First-principles data

- gaseous MnH(CO)5⁻, doublet, anion of: pentacarbonylhydridomanganese: ωB97X-D3(BJ) Mn–H interatomic distance 1.583 angstrom, smallest manganese–carbon internuclear separation (central atom to ligand) 1.783 angstrom, maximum centre-to-ligand Mn–C distance 2.332 angstrom, smallest angle between two Mn–C bonds at the same Mn atom 83 °, maximum C-Mn-C angle 174 °, smallest carbon–manganese–hydrogen angle 78 °